DFT results

Task: estimate the revTPSS result for Mg substituting for Ca in CaRhGe3 (space group I4mm) (1 in 5).
Answer: density of electronic states g(E) within roughly 0.4 eV on either side of the Fermi level 0.372 states/eV per atom